Calculated properties

polar o-Hf$_{0.5}$Zr$_{0.5}$O$_2$ with 3.12% of the cations replaced by Ba and 1.56% of the O sites left vacant as compensation ((111) film, +1% biaxial strain, Zr$_{16}$Hf$_{15}$BaO$_{63}$ SQS cell, homogeneous polarization switching via the tetragonal phase) was studied in r2SCAN+rVV10 (remark: not checked against measurements; the reversed state isn't stable), where its barrier to reach the tetragonal phase equals 42.6 meV per formula unit.